According to ωB97M-V/C-PCM//B3LYP-D4, Ge-Ge bond cleavage in GeH(OH)<sub>2</sub>-GeH<sub>3</sub> (a cluster model of germanium) by HF<sub>2</sub>⁻ in aqueous solution (3 further explicit waters, etchant at 1 mol/L, associative path) (remark: this method missed its lab check; ωB97M-V's barriers for Ge and SiGe are far above those from measured etch rates) has a ΔG‡ at 25 °C (maximum rise in G from the reactants or any prior minimum) of 112.8 kJ/mol and a log10(k<sub>Eyring</sub>/s⁻¹) per bond at 25 °C with 1 mol/L etchant of -7.0.
According to ωB97M-V/SMD//B3LYP-D4, water attack on cluster-modeled SiO<sub>2</sub> (Si(OH)<sub>3</sub>-OSiH<sub>3</sub>) with Si-O bond rupture in aqueous solution (no further explicit waters, etchant at 1 mol/L, an alternative to the lowest path found, direct path with no adduct) (remark: this method missed its lab check) has a ΔG‡ at 25 °C (maximum rise in G from the reactants or any prior minimum) of 145.3 kJ/mol.
According to ωB97M-V/C-PCM//B3LYP-D4, Si nitride Si-N bond cleavage by HF + H<sub>3</sub>O⁺ (Si(NHSiH<sub>3</sub>)<sub>2</sub>(NH<sub>2</sub>)-NH<sub>2</sub> cluster, water as solvent) (3 further explicit waters, etchant at 1 mol/L, its parts already together, an alternative to the lowest path found, associative path) (remark: this method missed its lab check; ωB97M-V's Si-N barriers are far below those from measured etch rates) has a ΔG‡ at 25 °C (maximum rise in G from the reactants or any prior minimum) of 44.5 kJ/mol.
According to ωB97M-V/C-PCM//B3LYP-D4, Si-O bond breaking (Ga silicate cluster: Si(OH)<sub>3</sub>-OGa(OH)<sub>2</sub>(H<sub>2</sub>O), etchant: H<sub>3</sub>PO<sub>4</sub>, solvent: water) (3 further explicit waters, etchant at 1 mol/L, an alternative to the lowest path found, associative path) (remark: this method missed its lab check; the metal has fewer neighbors than in many solids, so may react far more easily than its film; the metal may hold too few waters; forms with a further bridge, which can be much lower, were left out) has a ΔG‡ at 25 °C (maximum rise in G from the reactants or any prior minimum) of 73.1 kJ/mol.
According to r²SCAN-D4/SMD//B3LYP-D4, the reaction of the F⁻ anion with SiF<sub>3</sub>–OSi(OSiH<sub>3</sub>)<sub>3</sub> (model compound for SiO<sub>2</sub>) that cleaves the Si–O linkage in water (3 further explicit waters, etchant at 1 mol/L, associative path) (remark: this method missed its lab check) has a ΔG‡ at 25 °C (maximum rise in G from the reactants or any prior minimum) of 32.0 kJ/mol and a log10(k<sub>Eyring</sub>/s⁻¹) per bond at 25 °C with 1 mol/L etchant of 7.2.
At the r²SCAN-D4/SMD//B3LYP-D4 level, water attack on cluster-modeled SiO<sub>2</sub> (SiF<sub>3</sub>-OSi(OH)F<sub>2</sub>) with Si-O bond rupture in aqueous solution (3 further explicit waters, in pure water, an alternative to the lowest path found, associative path) (remark: this method missed its lab check; rough, as a constrained structure stands in for a saddle) shows a ΔG‡ at 25 °C (maximum rise in G from the reactants or any prior minimum) of 30.5 kJ/mol.
At the DLPNO-CCSD(T)/CBS//B3LYP-D4 plus ωB97M-V/SMD solvation level, the aqueous cleavage of the Si-O bond of Si(OH)2(O⁻)-OSiH3 (a cluster model of SiO2 in an alkali) by HF (3 further explicit waters, etchant at 1 mol/L, associative path) (remark: this method missed its lab check) shows a ΔG‡ at 25 °C (maximum rise in G from the reactants or any prior minimum) of 42.5 kJ/mol and a log10(k<sub>Eyring</sub>/s⁻¹) per bond at 25 °C with 1 mol/L etchant of 5.4.
According to r²SCAN-D4/SMD//B3LYP-D4, HF<sub>2</sub>⁻ attack on the phosphosilicate glass (PSG) model cluster SiF<sub>3</sub>-OPO(OH)<sub>2</sub> in water with rupture of the Si–O bond (3 further explicit waters, etchant at 1 mol/L, an alternative to the lowest path found, associative path) (remark: this method missed its lab check) has a ΔG‡ at 25 °C (maximum rise in G from the reactants or any prior minimum) of 35.8 kJ/mol.
At the ωB97M-V/SMD//B3LYP-D4 level, H<sub>2</sub>SO<sub>4</sub>-induced splitting of MoO<sub>2</sub>(OH)-OMoO<sub>2</sub>OH (MoO<sub>3</sub> model cluster) at its Mo–O bond under aqueous conditions (3 further explicit waters, etchant at 1 mol/L, its parts already together, a path on which the metal first binds the new group) (remark: this method missed its lab check; rough, as its top isn't a saddle; the metal has fewer neighbors than in many solids, so may react far more easily than its film; the metal may hold too few waters; ωB97M-V's barriers on metals are below measured ones; forms with a further bridge, which can be much lower, were left out) shows a ΔG‡ at 25 °C (maximum rise in G from the reactants or any prior minimum) of 50.1 kJ/mol and a log10 of the Eyring rate constant per bond (s⁻¹) at 25 °C and 1 M preassociated etchant of 4.0.
According to r²SCAN-D4/SMD//B3LYP-D4, H<sub>2</sub>O<sub>2</sub> oxidation of the Si–H bond of the Si model cluster Si(SiH<sub>3</sub>)(OH)<sub>2</sub>–H in water (3 further explicit waters, etchant at 1 mol/L, an alternative to the lowest path found, multistep oxidation) (remark: this method missed its lab check) has a ΔG‡ at 25 °C (maximum rise in G from the reactants or any prior minimum) of 59.8 kJ/mol.
According to PBE0-D3(BJ)/SMD//B3LYP-D4, the reaction of GaF<sub>2</sub>(H<sub>2</sub>O)–OGa(OH)<sub>2</sub>(H<sub>2</sub>O) (model compound for Ga<sub>2</sub>O<sub>3</sub>) with HF and the H<sub>3</sub>O⁺ ion that cleaves the Ga–O linkage in water (3 further explicit waters, etchant at 1 mol/L, its parts already together, a path on which the metal first binds the new group) (remark: this method missed its lab check; the metal has fewer neighbors than in many solids, so may react far more easily than its film; the metal may hold too few waters; ωB97M-V's barriers on metals are below measured ones; forms with a further bridge, which can be much lower, were left out) has a ΔG‡ at 25 °C (maximum rise in G from the reactants or any prior minimum) of 35.0 kJ/mol and a log10 of the Eyring rate constant per bond (s⁻¹) at 25 °C and 1 M preassociated etchant of 6.7.
According to LC-ωPBE-D3(BJ)/SMD//B3LYP-D4, the aqueous cleavage of the Si-O bond of SiH2(SiH3)-OH (a cluster model of silicon) by F⁻ (3 further explicit waters, etchant at 1 mol/L, associative path) (remark: this method missed its lab check; rough, as its top isn't a saddle) has a ΔG‡ at 25 °C (maximum rise in G from the reactants or any prior minimum) of 86.9 kJ/mol and a log10(k<sub>Eyring</sub>/s⁻¹) per bond at 25 °C with 1 mol/L etchant of -2.4.
At the LC-ωPBE-D3(BJ)/SMD//B3LYP-D4 level, the aqueous oxidation of the Si-Si bond of SiH2(SiH3)-SiH3 (a cluster model of silicon) by H2O2 with H3O⁺ (3 further explicit waters, etchant at 1 mol/L, its parts already together, one-step oxidation) (remark: this method missed its lab check) shows a ΔG‡ at 25 °C (maximum rise in G from the reactants or any prior minimum) of 161.9 kJ/mol and a log10 of the Eyring rate constant per bond (s⁻¹) at 25 °C and 1 M preassociated etchant of -15.6.
At the LC-ωPBE-D3(BJ)/SMD//B3LYP-D4 level, HF-assisted hydrolysis of the Si–N bond in the silicon nitride cluster model Si(NH<sub>2</sub>)<sub>3</sub>-NH<sub>2</sub> in aqueous solution (3 further explicit waters, etchant at 1 mol/L, associative path) (remark: this method missed its lab check; ωB97M-V's Si-N barriers are far below those from measured etch rates) shows a Δ‡G at 25 °C (greatest increase from the reactants or any preceding local minimum, counting those off the path) of 59.4 kJ/mol and a log10(k<sub>Eyring</sub>/s⁻¹) per bond at 25 °C with 1 mol/L etchant of 2.4.
According to ωB97M-V/C-PCM//B3LYP-D4, the Ta–N bond-breaking step in wet etching of surface-oxidized tantalum nitride by aqueous HF with H<sub>3</sub>O⁺ (TaO(OH)<sub>2</sub>-NHTaO(OH)<sub>2</sub> cluster) (3 further explicit waters, etchant at 1 mol/L, its parts already together, a path on which the metal first binds the new group) (remark: this method missed its lab check; the metal has fewer neighbors than in many solids, so may react far more easily than its film; the metal may hold too few waters; ωB97M-V's barriers on metals are below measured ones; forms with a further bridge, which can be much lower, were left out) has a ΔG‡ at 25 °C (maximum rise in G from the reactants or any prior minimum) of 63.9 kJ/mol and a log10 of the Eyring rate constant per bond (s⁻¹) at 25 °C and 1 M preassociated etchant of 1.6.
At the PBE0-D3(BJ)/SMD//B3LYP-D4 level, the aqueous cleavage of the Si-O bond of Si(OH)3-OSi(OH)3 (a cluster model of SiO2) by water (helped by H3PO4) (3 further explicit waters, etchant at 1 mol/L, associative path) (remark: this method missed its lab check; a lower path may exist) shows a ΔG‡ at 25 °C (maximum rise in G from the reactants or any prior minimum) of 99.6 kJ/mol and a log10(k<sub>Eyring</sub>/s⁻¹) per bond at 25 °C with 1 mol/L etchant of -4.7.
At the ωB97M-V/C-PCM//B3LYP-D4 level, water attack on SiH(GeH<sub>3</sub>)F–H (molecular model of SiGe) with Si–H bond scission in the aqueous phase (3 further explicit waters, in pure water, associative path) (remark: this method missed its lab check) shows a ΔG‡ at 25 °C (maximum rise in G from the reactants or any prior minimum) of 81.7 kJ/mol and a log10 of the per-bond transition state theory rate in s⁻¹ at 25 °C in pure H2O of -1.5.
At the r²SCAN-D4/SMD//B3LYP-D4 level, aqueous Ge–H oxidation of germanium, modeled as a Ge(GeH<sub>3</sub>)<sub>2</sub>F-H cluster, with H<sub>2</sub>O<sub>2</sub> as the oxidant (3 further explicit waters, etchant at 1 mol/L, an alternative to the lowest path found, one-step oxidation) (remark: this method missed its lab check; ωB97M-V's barriers for Ge and SiGe are far above those from measured etch rates) shows a ΔG‡ at 25 °C (maximum rise in G from the reactants or any prior minimum) of 84.1 kJ/mol.
At the LC-ωPBE-D3(BJ)/SMD//B3LYP-D4 level, the aqueous oxidation of the Ga-P bond of Ga(OH)2(H2O)-PH2 (a cluster model of GaP) by H2O2 with H3O⁺ (3 further explicit waters, etchant at 1 mol/L, its parts already together, multistep oxidation) (remark: this method missed its lab check; the metal has fewer neighbors than in many solids, so may react far more easily than its film; the metal may hold too few waters; ωB97M-V's barriers on metals are below measured ones) shows a ΔG‡ at 25 °C (maximum rise in G from the reactants or any prior minimum) of 128.5 kJ/mol and a log10 of the Eyring rate constant per bond (s⁻¹) at 25 °C and 1 M preassociated etchant of -9.7.
At the LC-ωPBE-D3(BJ)/SMD//B3LYP-D4 level, the aqueous cleavage of the Si-O bond of Si(OH)3-OAs(OH)2 (a cluster model of arsenic-doped oxide) by water (helped by H3PO4) (3 further explicit waters, etchant at 1 mol/L, an alternative to the lowest path found, associative path) (remark: this method missed its lab check) shows a ΔG‡ at 25 °C (maximum rise in G from the reactants or any prior minimum) of 79.1 kJ/mol.
According to ωB97M-V/SMD//B3LYP-D4, the Sn-O bond-breaking step in wet etching of a tin-oxo resist by aqueous H<sub>3</sub>PO<sub>4</sub> (cluster model Sn(CH<sub>3</sub>)(OH)<sub>2</sub>-OSn(OH)<sub>2</sub>CH<sub>3</sub>) (3 further explicit waters, etchant at 1 mol/L, an alternative to the lowest path found, a path on which the metal first binds the new group) (remark: this method missed its lab check; rough, as a constrained structure stands in for a saddle; the metal has fewer neighbors than in many solids, so may react far more easily than its film; the metal may hold too few waters; ωB97M-V's barriers on metals are below measured ones; forms with a further bridge, which can be much lower, were left out) has a ΔG‡ at 25 °C (maximum rise in G from the reactants or any prior minimum) of 33.2 kJ/mol.
At the ωB97M-V/SMD//B3LYP-D4 level, the aqueous cleavage of the Si-O bond of Si(CH2NH2)(OH)2-OSiH3 (a cluster model of a low-k film or a silane's monolayer) by water (helped by H3PO4) (3 further explicit waters, etchant at 1 mol/L, associative path) (remark: this method missed its lab check) shows a ΔG‡ at 25 °C (maximum rise in G from the reactants or any prior minimum) of 50.4 kJ/mol and a log10(k<sub>Eyring</sub>/s⁻¹) per bond at 25 °C with 1 mol/L etchant of 4.0.
At the ωB97M-V/C-PCM//B3LYP-D4 level, the rupture of the Si–N linkage of the Si(OH)<sub>2</sub>-NH moiety in a ring-shaped silicon nitride model cluster, Si(OH)<sub>2</sub>NH(SiH<sub>2</sub>NH), by HF in water (3 further explicit waters, etchant at 1 mol/L, an alternative to the lowest path found, associative path) (remark: this method missed its lab check; ωB97M-V's Si-N barriers are far below those from measured etch rates) shows a ΔG‡ at 25 °C (maximum rise in G from the reactants or any prior minimum) of 28.9 kJ/mol.
At the r²SCAN-D4/SMD//B3LYP-D4 level, the aqueous cleavage of the Si-O bond of Si-OH at a corner of the cube Si8O12, whose other corners bear H (a cluster model of SiO2) by HF with H3O⁺ (3 further explicit waters, etchant at 1 mol/L, its parts already together, an alternative to the lowest path found, associative path) (remark: this method missed its lab check) shows a ΔG‡ at 25 °C (maximum rise in G from the reactants or any prior minimum) of 84.1 kJ/mol.